Simulation summary

Task: estimate the LAK on r2SCAN geometries result for a Ga atom (bonded to 4 O; 2.93 Å from the defect) at interstitial H (charge -1; as a hydroxyl; nearest metals Zn at 2.3 Å, In at 2.6 Å, Zn at 2.9 Å, In at 2.9 Å and Ga at 2.9 Å) in amorphous InGaZnO4 of low density (5.53 g/cm³) (remark: such values missed their lab check; a learned potential made the glass; metals trap two of the electrons, and in HSE06 such forms are almost never as stable as charge +1).
Answer: quadrupole coupling C_Q of ⁷¹Ga -14.2 MHz